Simulation summary

Q: What does PBEsol+DMFT give for GeSi2Ti2V (space group Cmmm, orthorhombic)?
A: The largest lasting moment of a d shell in the paramagnet is 0.255 μB, the largest instantaneous moment of a d shell is 1.843 μB and the mass enhancement of the quasiparticles is 1.203.